DFT results

γ-magnesium orthogermanate, Cu at the Ge position (CuGe), 12.5% Cu-doped | hybrid DFT (HSE06) | calculated largest gap near E_F: 3.212 eV | calculated HOMO-LUMO gap: 1.883 eV | total magnetic moment per cell: 3 μ_B | largest local magnetic moment (spin contribution): 1.146 μ_B [expt.: Mg2GeO4 (spinel, Fd-3m): optical gap 5.1 eV (film, spectroscopic ellipsometry)]
wurtz-stannite Cu2MnS4Si, neutral Mn monovacancy (VMn), 32-atom simulation cell | r2SCAN+rVV10 | calculated largest gap near E_F: 1.230 eV | calculated HOMO-LUMO gap: 0.000 eV
Br6CdCsSc (P312, #149), Se at the Br position (SeBr), site fraction 1/18 | HISS (remark: doubtful) | calculated largest gap near E_F: 2.313 eV
Al4BaO8Sr (P-31m, #162), neutral O monovacancy (VO) (4-fold site), 42-atom simulation cell | DD-PBE0 | calculated largest gap near E_F: 5.556 eV | calculated HOMO-LUMO gap: 5.556 eV